| formula | symmetry | functional | remark | net spin moment [Bohr magnetons per atom] |
|---|---|---|---|---|
| AgCuRh<sub>2</sub>O<sub>4</sub> | P-6m2, No. 187 | r²SCAN+U | - | 0.00 |
| ZnNi4O5 | C2/m | r²SCAN+U | - | 0.00 |
| Y<sub>2</sub>NbRu<sub>2</sub> | Fdd2, No. 43 | DFT-r2SCAN | - | 0.00 |
| Al<sub>10</sub>As<sub>4</sub>S<sub>9</sub> | P6<sub>3</sub>, No. 173 | r²SCAN+rVV10 | - | 0.00 |
| Cs<sub>4</sub>CdTe<sub>3</sub> | P2<sub>1</sub>3, No. 198 | r²SCAN+rVV10 | - | 0.00 |
| Mg<sub>2</sub>ZnN<sub>2</sub> | I4/mmm, No. 139 | r²SCANh | - | 0.00 |
| BaOsIrB<sub>2</sub> | Cccm, No. 66 | DFT-r2SCAN | - | 0.00 |
| Sr<sub>3</sub>Zn<sub>3</sub>Sb<sub>4</sub> | I-43d, No. 220 | DFT-r2SCAN | - | 0.00 |
| CoMn<sub>3</sub>N<sub>4</sub> | Pm-3m, No. 221 | DFT-r2SCAN | - | 0.34 |
| K<sub>2</sub>Ag<sub>2</sub>Au | Immm, No. 71 | r²SCAN+rVV10 | - | 0.00 |
| PoTe | Fm-3m, No. 225 | r²SCAN+rVV10 | - | 0.00 |
| SrAl<sub>2</sub>Te<sub>4</sub> | I422, No. 97 | r²SCAN+rVV10 | - | 0.00 |
| Sc<sub>4</sub>Ru<sub>3</sub>Al | Im-3m, No. 229 | DFT-r2SCAN | - | 0.00 |
| K3LiTe | P-6m2 | DFT-r2SCAN | - | 0.00 |
| AlF3 | Fd-3m | DFT-r2SCAN | - | 0.00 |
| O3-NaTiO<sub>2</sub> | - | DFT-r2SCAN | the magnetic order is undecided | 0.00 |